HSEsol run on SnS2, sheet, two layers, parallel, S over Sn finished: valence band maximum below the vacuum level = 7.4 eV
DFT-PBE run on PbLa₃ [#221] finished: calculated bandgap energy = 0.0 eV
MACE-MPA-0 (machine-learned potential) run on InCuAg₂ [#25] finished: formation energy = 0.1 eV/atom
PBEsol+D3 run on gray antimony (Sb) (remark: doubtful: the k-mesh, or the interpolation on it, may be too coarse) finished: density of states within about 0.4 eV of the Fermi energy = 0.176 states/eV per atom
DFT-r2SCAN run on MoCr [#65], 1/1 superlattice finished: density of states within about 0.4 eV of the Fermi energy = 0.725 states/eV per atom, Drude ħω_p (rms average over x, y and z) = 7.439 eV, ⟨ρλ⟩ (orientational average) = 6.152 10⁻¹⁶ Ω m²
DFT (LDA) run on Ge2N2O [Cmc21] finished: calculated bandgap energy = 2.9 eV
HSE03 run on Zn₄SeSTe₂ [#156], 1/1 superlattice finished: calculated bandgap energy = 1.1 eV
rev-vdW-DF2 run on lead chloride (PbCl₂), two-dimensional crystal, bilayer, 180° twist, Cl on top of Cl finished: binding energy per unit area between the two layers = 0.081 J/m2
WC run on AlGaS₃ [#9] (remark: doubtful: it includes the strain energy of another functional's geometry) finished: formation energy = -0.9 eV/atom
PET-OMat-S (machine-learned potential) run on AgCuIn2S4 [I-4] finished: average volume per atom = 23 Å3/atom
rSCAN run on PdCs₂C₂ [#164] (remark: doubtful: it includes the strain energy of another functional's geometry) finished: formation energy = -0.1 eV/atom
DFT-PBE run on tetragonal barium peroxide [#139] finished: bulk elastic modulus = 67 GPa [lab value: bulk modulus 105 GPa]
DFT-r2SCAN run on Ag3Au3In2 [P-6m2] (remark: doubtful: the average over energy may be far from the value at the Fermi level itself, and can even change the other way) finished: density of states within about 0.4 eV of the Fermi energy = 0.304 states/eV per atom
MS2 run on Ta₂LaCeSe₂ [#99] finished: formation energy = -0.6 eV/atom
DFT-PBEsol run on Zn₂Hg₂Cd₂Se₃S₃ [#7], 2/2 superlattice (remark: doubtful: the gap is so narrow that the bands may be inverted) finished: directionally averaged hole effective mass (harmonic mean) = 0.087 m0
PET-OMat-S (machine-learned potential) run on OsAsP [#10], 1/1 superlattice finished: formation energy = -0.3 eV/atom
PBE+D3(BJ) run on Bi₂Te₂Se, two-dimensional crystal, bilayer, parallel stacking, Te over Se finished: unit-cell edge length a = 4.276 Å, average nearest-neighbor distance = 3.050 Å, vertical distance between the top and bottom atoms = 17.18 Å, interlayer separation d (center to center) = 9.944 Å
DFT-PBEsol run on anti-K2NiF4-type Ca₄P₂O finished: directionally averaged hole effective mass (harmonic mean) = 0.507 m0
DFT-HSE06 run on gallium selenide (GaSe), two-dimensional crystal finished: E_vac − E_CBM = 3.4 eV
MACE-MPA-0 (machine-learned potential) run on ordered Zn₀.₅Cd₀.₅O [#8] finished: formation energy = -1.3 eV/atom
PBE+D3(BJ) run on MoNbSe₂S₂ [#156], 4/4 superlattice finished: average volume per atom = 19 Å3/atom
PBE+D3(BJ) run on SnSTe [P3m1] finished: density of states within about 0.4 eV of the Fermi energy = 0.417 states/eV per atom
WC run on lanthanum yttrium oxide (LaYO₃) [#156], 1/1 superlattice finished: calculated bandgap energy = 4.0 eV
MACE-MPA-0 (machine-learned potential) run on Sc₂BiYO₆ [#164], 1/1 superlattice finished: Hill-averaged shear modulus G_H = 55.67 GPa, VRH Young's modulus = 146.9 GPa, maximum phonon frequency at Γ (simulation cell) = 642.6 1/cm, Hill-averaged Poisson ratio = 0.319, longitudinal sound speed in the polycrystalline material = 6.119 km s⁻¹, aggregate shear-wave velocity V_S = 3.154 km s⁻¹